compound; symmetry; case; functional; remark; result
WSiC2; P-4m2; -; LDA; -; "density of electronic states g(E) within roughly 0.2 eV on either side of the Fermi level 0.667 states/eV per atom; avg. Fermi velocity v_F 4.028 10⁵ m/s"
Ti2SeS; Pmm2; +3.6% biaxial strain in the (010) plane, other dimensions held; PBEsol; doubtful; density of electronic states g(E) within roughly 0.2 eV on either side of the Fermi level 0.210 states/eV per atom
ZrSi; P63/mmc; biaxial ε_∥ = -1.6%, (0001) plane; PBE; doubtful: the k-mesh, or the interpolation on it, may be too coarse; "density of electronic states g(E) within roughly 0.2 eV on either side of the Fermi level 0.399 states/eV per atom; avg. Fermi velocity v_F 3.869 10⁵ m/s"
GaSbP2; P3m1; with the lattice vectors of GaAlP2; PBEsol; -; density of electronic states g(E) within roughly 0.2 eV on either side of the Fermi level 0.426 states/eV per atom